With scalar-relativistic r2SCAN, we obtain for the bromine–iridium neutral-atom pair in isolation (lowest-energy electronic state found) a highest occupied orbital energy (0.35 Å apart) of -4.32 eV, a highest occupied orbital energy (0.4 Å apart) of -4.94 eV, a highest occupied orbital energy (0.45 Å apart) of -5.86 eV, a highest occupied orbital energy (0.5 Å apart) of -5.76 eV, a highest occupied orbital energy (0.6 Å apart) of -5.64 eV and a highest occupied orbital energy (0.7 Å apart) of -5.72 eV.
Calculations on the chlorine–palladium neutral-atom pair in isolation (lowest-energy electronic state found) with scalar-relativistic r2SCAN yield a highest occupied orbital energy (0.6 Å apart) of -3.25 eV, a highest occupied orbital energy (0.7 Å apart) of -4.38 eV, a highest occupied orbital energy (0.8 Å apart) of -5.76 eV, a highest occupied orbital energy (0.9 Å apart) of -6.10 eV, a highest occupied orbital energy (1 Å apart) of -5.98 eV and a highest occupied orbital energy (1.1 Å apart) of -5.65 eV.
With scalar-relativistic r2SCAN, we obtain for the strontium–lead neutral-atom pair in isolation (lowest-energy electronic state found) a highest occupied orbital energy (2.4 Å apart) of -3.49 eV, a highest occupied orbital energy (2.6 Å apart) of -3.60 eV and a highest occupied orbital energy (2.8 Å apart) of -3.71 eV.
Calculations on the xenon–bismuth neutral-atom pair in isolation (lowest-energy electronic state found) with scalar-relativistic r2SCAN yield a highest occupied orbital energy (1.5 Å apart) of -3.37 eV, a highest occupied orbital energy (1.6 Å apart) of -3.41 eV, a highest occupied orbital energy (1.8 Å apart) of -3.47 eV, a highest occupied orbital energy (2 Å apart) of -3.52 eV, a highest occupied orbital energy (2.2 Å apart) of -3.58 eV and a highest occupied orbital energy (2.4 Å apart) of -3.64 eV.
With scalar-relativistic r2SCAN, we obtain for the lanthanum–tungsten neutral-atom pair in isolation (lowest-energy electronic state found) a highest occupied orbital energy (0.9 Å apart) of -2.57 eV, a highest occupied orbital energy (1 Å apart) of -2.90 eV, a highest occupied orbital energy (1.1 Å apart) of -3.81 eV, a highest occupied orbital energy (1.2 Å apart) of -4.64 eV, a highest occupied orbital energy (1.3 Å apart) of -4.18 eV and a highest occupied orbital energy (1.4 Å apart) of -4.22 eV.
With scalar-relativistic r2SCAN, we obtain for the rubidium–iodine neutral-atom pair in isolation (lowest-energy electronic state found) a highest occupied orbital energy (1.3 Å apart) of -2.94 eV, a highest occupied orbital energy (1.4 Å apart) of -2.48 eV, a highest occupied orbital energy (1.5 Å apart) of -3.08 eV, a highest occupied orbital energy (1.6 Å apart) of -3.08 eV, a highest occupied orbital energy (1.8 Å apart) of -2.95 eV and a highest occupied orbital energy (2 Å apart) of -3.39 eV.
With scalar-relativistic r2SCAN, we obtain for the arsenic–xenon neutral-atom pair in isolation (lowest-energy electronic state found) a highest occupied orbital energy (1.3 Å apart) of -3.45 eV, a highest occupied orbital energy (1.4 Å apart) of -3.53 eV, a highest occupied orbital energy (1.5 Å apart) of -3.60 eV, a highest occupied orbital energy (1.6 Å apart) of -3.67 eV, a highest occupied orbital energy (1.8 Å apart) of -3.78 eV and a highest occupied orbital energy (2 Å apart) of -3.88 eV.
Calculations on the krypton–rhodium neutral-atom pair in isolation (lowest-energy electronic state found) with scalar-relativistic r2SCAN yield a highest occupied orbital energy (2.2 Å apart) of -3.87 eV, a highest occupied orbital energy (2.4 Å apart) of -3.69 eV, a highest occupied orbital energy (2.6 Å apart) of -4.22 eV, a highest occupied orbital energy (2.8 Å apart) of -4.40 eV and a highest occupied orbital energy (3 Å apart) of -4.55 eV.
Calculations on the argon–xenon neutral-atom pair in isolation (lowest-energy electronic state found) with scalar-relativistic r2SCAN yield a highest occupied orbital energy (0.6 Å apart) of -3.73 eV, a highest occupied orbital energy (0.7 Å apart) of -3.62 eV, a highest occupied orbital energy (0.8 Å apart) of -3.72 eV, a highest occupied orbital energy (0.9 Å apart) of -4.29 eV, a highest occupied orbital energy (1 Å apart) of -2.85 eV and a highest occupied orbital energy (1.1 Å apart) of -1.95 eV.
With scalar-relativistic r2SCAN, we obtain for the nitrogen–sodium neutral-atom pair in isolation (lowest-energy electronic state found) a highest occupied orbital energy (0.3 Å apart) of -5.54 eV, a highest occupied orbital energy (0.35 Å apart) of -5.30 eV, a highest occupied orbital energy (0.4 Å apart) of -4.90 eV, a highest occupied orbital energy (0.45 Å apart) of -4.03 eV, a highest occupied orbital energy (0.5 Å apart) of -3.99 eV and a highest occupied orbital energy (0.6 Å apart) of -4.07 eV.
With scalar-relativistic r2SCAN, we obtain for an isolated pair of neutral Ta and Tl atoms (lowest electronic state found) a highest occupied orbital energy (0.45 Å apart) of -4.39 eV, a highest occupied orbital energy (0.5 Å apart) of -3.18 eV, a highest occupied orbital energy (0.6 Å apart) of -3.52 eV, a highest occupied orbital energy (0.7 Å apart) of -5.17 eV, a highest occupied orbital energy (0.8 Å apart) of -4.45 eV and a highest occupied orbital energy (0.9 Å apart) of -4.41 eV.
Calculations on an isolated pair of neutral Sn and Tl atoms (lowest electronic state found) with scalar-relativistic r2SCAN yield a highest occupied orbital energy (2.6 Å apart) of -4.66 eV.
Calculations on the fluorine–rhodium neutral-atom pair in isolation (lowest-energy electronic state found) with scalar-relativistic r2SCAN yield a highest occupied orbital energy (0.2 Å apart) of -5.47 eV, a highest occupied orbital energy (0.25 Å apart) of -3.86 eV, a highest occupied orbital energy (0.3 Å apart) of -4.23 eV, a highest occupied orbital energy (0.35 Å apart) of -4.48 eV, a highest occupied orbital energy (0.4 Å apart) of -4.51 eV and a highest occupied orbital energy (0.45 Å apart) of -4.35 eV.
With scalar-relativistic r2SCAN, we obtain for the oxygen–potassium neutral-atom pair in isolation (lowest-energy electronic state found) a highest occupied orbital energy (0.35 Å apart) of -4.11 eV, a highest occupied orbital energy (0.4 Å apart) of -3.38 eV, a highest occupied orbital energy (0.45 Å apart) of -1.82 eV, a highest occupied orbital energy (0.5 Å apart) of -2.86 eV, a highest occupied orbital energy (0.6 Å apart) of -2.63 eV and a highest occupied orbital energy (0.7 Å apart) of -2.41 eV.
With scalar-relativistic r2SCAN, we obtain for the technetium–iridium neutral-atom pair in isolation (lowest-energy electronic state found) a highest occupied orbital energy (0.35 Å apart) of -3.69 eV, a highest occupied orbital energy (0.4 Å apart) of -3.80 eV, a highest occupied orbital energy (0.45 Å apart) of -2.61 eV, a highest occupied orbital energy (0.5 Å apart) of -3.12 eV, a highest occupied orbital energy (0.6 Å apart) of -3.58 eV and a highest occupied orbital energy (0.7 Å apart) of -4.10 eV.
With scalar-relativistic r2SCAN, we obtain for the chromium–mercury neutral-atom pair in isolation (lowest-energy electronic state found) a highest occupied orbital energy (2.2 Å apart) of -3.95 eV, a highest occupied orbital energy (2.4 Å apart) of -4.04 eV and a highest occupied orbital energy (2.6 Å apart) of -4.07 eV.